wurtzite AlN (P63mc), vacancy of N next to interstitial H, charge +1, spin 1/2, about C1 symmetry, nucleus: Al with 3 N at 1.85 to 1.89 Å, with the most spin by r²SCAN on HSE06 geometries (remark: this charge is never the stable one) → ²⁷Al quadrupolar coupling constant 14.1 MHz, Voronoi atomic spin population ρ 0.240 electrons
α-Al$_{2}$O$_{3}$, vacant aluminum site paired with a carbon-for-aluminum substitution, charge +3, spin 5/2, about C1 symmetry, nucleus: Al with 6 O at 1.91 to 1.93 Å, part of the defect, 3.69 Å from the atom with the most spin by r²SCAN on HSE06 geometries → ²⁷Al quadrupolar coupling constant 2.98 MHz, Voronoi atomic spin population ρ -0.001 electrons